Calculated properties

Compound, Space group, Theory, Remark, Result
monoclinic Na3Bi2InS6, C2/m, r²SCAN, -, formation energy -0.94 eV/atom
monoclinic Mg2Ag2Al, C2/c, r²SCAN, -, elastic constant (C44) 31.4 GPa; elastic constant (C55) 46.0 GPa; elastic constant (C66) 39.0 GPa; elastic constant (C15) -3.4 GPa; elastic constant (C25) -5.6 GPa; elastic constant (C35) -11.0 GPa
tetragonal La5Sn2As, I4/mcm, r²SCAN, "metallic, and in good metals electrons carry most of the heat", bulk over shear modulus 2.18; longitudinal sound speed 3.30 km/s; transverse sound speed 1.76 km/s; mean sound speed 1.96 km/s; Debye temperature 185 K; minimum lattice thermal conductivity 0.38 W/(m K)
tetragonal AgCd2AlS4, I-42m, HSE06, -, calculated least direct gap 2.50 eV; calculated band gap with spin-orbit coupling 2.46 eV
cubic NaTl2RhF6, Fm-3m, r²SCAN, -, bulk over shear modulus 2.29; longitudinal sound speed 3.43 km/s; transverse sound speed 1.80 km/s; mean sound speed 2.01 km/s; Debye temperature 242 K; minimum lattice thermal conductivity 0.64 W/(m K)
orthorhombic FeSeO4, Cmcm, r2SCAN+U, -, electron mass (along a) 0.41 m_e; electron mass (along b) 0.56 m_e; electron mass (along c) 0.57 m_e
tetragonal YIr2Si, I41/amd, r²SCAN, -, formation energy -1.11 eV/atom
orthorhombic LaNbRh2Sb2, Pmn21, r²SCAN, -, mean Bader basin volume (La) 22.1 Å³; mean Bader basin volume (Nb) 15.7 Å³; mean Bader basin volume (Rh) 21.6 Å³; mean Bader basin volume (Sb) 27.5 Å³